DFT results

formula, system, functional, remark, result
hydroxylated rutile SnO₂(110) (4.7 terminal and 4.7 bridging OH per nm²), "reaction O-H* + HfCl4 → O-HfCl3* + HCl at a full inhibitor layer of (dimethylamino)trimethylsilane (bound by SiMe3(NMe2) + H* → SiC3H9* + C2H7N; 2.3 per nm²), less one molecule per cell,, simulation cell cross-section 1.29 nm²", HSE06-D3(BJ)//r2SCAN+rVV10, not checked against measurements; an unconfirmed saddle; sensitive to the slab's thickness, "transition-state energy referenced to the reactants at infinite separation -1.30 eV; transition-state energy relative to the adsorbed state 0.77 eV; shift of the transition-state energy by the inhibitor, inhibited less uninhibited surface, each at its best site -0.03 eV"
bare Cu(111) surface, "reaction Ru(tmm)(CO)3 → Ru(tmm)(CO)2* + CO* (Ru(tmm)(CO)3 = tricarbonyl(trimethylenemethane)ruthenium) at a full inhibitor layer of pivalic acid (bound by tBuCOOH → C5H9O2* + ½ H2; 3.4 per nm²), less one molecule per cell,, simulation cell cross-section 1.48 nm²", r2SCAN+rVV10, "not checked against measurements; an unconfirmed saddle; the inhibitors move aside, over an unknown barrier", "shift of the transition-state energy by the inhibitor, inhibited less uninhibited surface, each at its best site -0.16 eV"
wurtzite CoO(0001) with 5.7 bridging OH per nm² (a model of cobalt's native oxide), "reaction Ru(tmm)(CO)3 → C7H5O3Ru* + H* (by C-H scission, and then H2O leaves to the gas; Ru(tmm)(CO)3 = tricarbonyl(trimethylenemethane)ruthenium) at a full inhibitor layer of 3-hexyne (bound by hexyne + H* → C6H11*; 2.8 per nm²), less one molecule per cell,, 1.40 nm² cell, gas at 10 Pa", transition-state theory on optB88-vdW//r2SCAN+rVV10, "not checked against measurements; from a constrained structure, not a true saddle; the highest top is that of the by-product's leaving; the true top may be higher; this method nearly closes the oxide's gap; with estimated vibrations", log10(k/s⁻¹) from the adsorbed state at 250 °C -4.0
bare Mo(110) surface, "H2 adsorbed on a full inhibitor layer of methanesulfonic acid (bound by MeSO3H → CH3SO3* + ½ H2; 5.9 per nm²), simulation cell cross-section 1.54 nm²", transition-state theory on r2SCAN+rVV10, this method missed its lab check on layers' densities and losses, log10 of the rate coefficient for molecular desorption in s⁻¹ at 150 °C 12.7
amorphous Al₂O₃ surface with an OH density of 7.2 nm⁻², "reaction O-[C5H10F3Si]* + MoO2Cl2 → O-MoOCl2(O[C5H10F3Si])* at a full inhibitor layer of (dimethylamino)dimethyl(3,3,3-trifluoropropyl)silane (bound by SiMe2(C2H4CF3)(NMe2) + H* → SiC5H10F3* + C2H7N; 1.8 per nm²), 1.11 nm² supercell, gas pressure 10 Pa", transition-state theory on optB88-vdW//r2SCAN+rVV10, not checked against measurements; one patch of a glass that a learned potential made; the slab has a lower form; with estimated vibrations, log10(k/s⁻¹) from the adsorbed state at 400 °C 2.4
"amorphous Ta2O5 with 4.7 OH per nm², carrying the product of O-H* + Ru(cymene)(chd) → O-Ru(cymene)(chd·H)*", "reaction Ru(cymene)(chd·H)* + H2 → Ru(chd·H)(H2)* + cymene (with the co-reactant's H-H bond parted), 1.27 nm² cell", rev-vdW-DF2//r2SCAN+rVV10, not checked against measurements; one patch of a glass that a learned potential made; the slab has a lower form, "reaction energy from the separated reactants to the adsorbed products 0.12 eV; reaction energy including product desorption, relative to the separated reactants 1.01 eV; ΔE_des (gaseous product) 0.89 eV"
"OH-covered m-HfO₂(-111) (terminal hydroxyls: 2.3 nm⁻², bridging hydroxyls: 2.3 nm⁻²)", "tetrakis(dimethylamido)hafnium adsorbed on a full inhibitor layer of aniline (bound by aniline + OH* → C6H6N* + H2O; 4.6 per nm²), simulation cell cross-section 1.31 nm²", rev-vdW-DF2//r2SCAN+rVV10, not checked against measurements, "adsorption energy for molecular (undissociated) adsorption, negative if favorable -0.55 eV"
bare W(110) surface, "reaction Hf(NMe2)4 → C8H23HfN4* + H* (by C-H scission; Hf(NMe2)4 = tetrakis(dimethylamido)hafnium) at a full inhibitor layer of butyltrihydroxysilane (bound by Si(nBu)(OH)3 → SiC4H11O3* + ½ H2; 5.4 per nm²), less one molecule per cell,, 1.48 nm² supercell, gas pressure 10 Pa", transition-state theory on rev-vdW-DF2//r2SCAN+rVV10, "not checked against measurements; from a constrained structure, not a true saddle; the final products' energy is unknown; the reference layer relaxed to a lower form; with estimated vibrations", "log10(r_net / s⁻¹) per site at 150 °C, competing reactions neglected -63.0; log10(r_net / s⁻¹) per site at 250 °C, competing reactions neglected -52.3; log10(r_net / s⁻¹) per site at 350 °C, competing reactions neglected -44.9"
amorphous SiO2 with 4.1 OH per nm², "(cyclopentadienyl)tris(dimethylamido)hafnium adsorbed on a full inhibitor layer of (dimethylamino)dimethyl(octyl)silane (bound by SiMe2(nOct)(NMe2) + H* → SiC10H23* + C2H7N; 2.8 per nm²), less one molecule per cell,, 1.45 nm² cell", HSE06-D3(BJ)//r2SCAN+rVV10, not checked against measurements; a better pose may have been missed; one patch of a glass that a learned potential made; the reference layer relaxed to a lower form; the slab has a lower form, "adsorption energy for molecular (undissociated) adsorption, negative if favorable -0.89 eV"
bare Co(0001) surface, "reaction [C4H10O3P]* + Ru(tmm)(CO)3 → [C4H10O3P]Ru(tmm)(CO)2* + CO (Ru(tmm)(CO)3 = tricarbonyl(trimethylenemethane)ruthenium) at a full inhibitor layer of butylphosphonic acid (bound by BuPO3H2 → PC4H10O3* + ½ H2; 5.4 per nm²), less one molecule per cell,, simulation cell cross-section 1.47 nm²", r2SCAN+rVV10, not checked against measurements; an unconfirmed saddle; the top may be a constrained point on the way into the layer, transition-state energy referenced to the reactants at infinite separation 2.79 eV; transition-state energy relative to the adsorbed state 3.34 eV
"TiN(111) surface with a full O monolayer at bulk-continuation N sites, one in three O present as O-H", "reaction C5H13O2Si* + H2 → C5H14O2Si + H* at a full inhibitor layer of trimethoxy(propyl)silane (bound by Si(nPr)(OMe)3 + H* → SiC5H13O2* + CH4O; 1.8 per nm²), 1.62 nm² supercell, gas pressure 10 Pa", transition-state theory on r2SCAN+rVV10, this method missed its lab check on layers' densities and losses; a lower path may exist; with estimated vibrations, "log10(r_net / s⁻¹) per site at 150 °C, competing reactions neglected -31.7; log10(r_net / s⁻¹) per site at 250 °C, competing reactions neglected -25.1; log10(r_net / s⁻¹) per site at 350 °C, competing reactions neglected -20.7; log10(r_net / s⁻¹) per site at 450 °C, competing reactions neglected -17.5"
bare Pt(111) surface, "reaction MoCl5 → MoCl4* + Cl* at a full inhibitor layer of butanethiol (bound by BuSH → C4H9S* + ½ H2; 5.4 per nm²), less one molecule per cell,, 1.67 nm² supercell, gas pressure 10 Pa", transition-state theory on r2SCAN+rVV10, "not checked against measurements; from a constrained structure, not a true saddle; the inhibitors move aside, over an unknown barrier; the product can fall back, so it assumes a further step that takes 1 s; with estimated vibrations", "log10(r_net / s⁻¹) per site at 250 °C, competing reactions neglected -0.4; log10(r_net / s⁻¹) per site at 400 °C, competing reactions neglected -1.9; log10(r_net / s⁻¹) per site at 550 °C, competing reactions neglected -4.0"
Si(100)-(2×1):H with one H per dimer atom, "reaction Si-H* + Ru(acac)2(CO)2 → Si-Ru(acac)(CO)2* + Hacac (Ru(acac)2(CO)2 = bis(acetylacetonato)dicarbonylruthenium), simulation cell cross-section 2.36 nm²", ωB97M-V//r2SCAN+rVV10, not checked against measurements, "reaction energy from the separated reactants to the adsorbed products -0.83 eV; reaction energy including product desorption, relative to the separated reactants -0.55 eV; ΔE_des (gaseous product) 0.28 eV"
β-Si3N4(0001) with 6.0 Cl and 6.0 NH per nm², "reaction N-H* + HfCp(NMe2)3 → N-Hf(C5H5)(NMe2)2* + HNMe2 (HfCp(NMe2)3 = (cyclopentadienyl)tris(dimethylamido)hafnium), 1.50 nm² cell, gas at 10 Pa", transition-state theory on HSE06-D3(BJ)//r2SCAN+rVV10, r2SCAN+rVV10 missed its lab check on sticking probabilities; a higher saddle may lie on the way; an unconfirmed saddle; an upper limit; the final products' energy is unknown; the product isn't quite the equation's; with estimated vibrations, "log10(r_net / s⁻¹) per site at 150 °C, competing reactions neglected -39.4; log10(r_net / s⁻¹) per site at 250 °C, competing reactions neglected -33.1; log10(r_net / s⁻¹) per site at 350 °C, competing reactions neglected -28.8; log10(r_net / s⁻¹) per site at 450 °C, competing reactions neglected -25.7"
"amorphous MoO3 with 4.1 OH per nm² (a model of molybdenum's native oxide), carrying the product of O-H* + Ru(C6H6)(chd) → O-Ru(C6H6)(chd·H)*", "reaction Ru(C6H6)(chd·H)* + H2 → Ru(chd·H)(H2)* + C6H6, simulation cell cross-section 1.46 nm²", HSE06-D3(BJ)//r2SCAN+rVV10, not checked against measurements; one patch of a glass that a learned potential made; the precursor's own reaction is doubtful, "reaction energy including product desorption, relative to the separated reactants 1.30 eV"
p(2×2) asymmetric-dimer structure of clean Si₀.₅Ge₀.₅(100), "Si3H8 adsorbed, simulation cell cross-section 1.22 nm²", r2SCAN+rVV10, one random arrangement of the alloy, "shortest H–Si distance between the molecule and the surface (H in the molecule, Si in the surface) 1.79 Å; largest relative Si–H bond length change (elongation) in the adsorbed molecule 5 %"